DFT results

According to r2SCAN meta-GGA, the complex formed by a phosphorus vacancy and tin incorporated on the indium sublattice in zincblende indium phosphide (charge 0, atom: In with 3 P at 2.59 to 2.71 Å and 1 In at 3.05 Å, 2.1 Å from the defect) (remark: the vacancy's electrons may be shared out unevenly) has a ground-state Bader charge of In of 0.59 e and an In Bader charge variation ΔQ with respect to the perfect lattice of -0.23 e.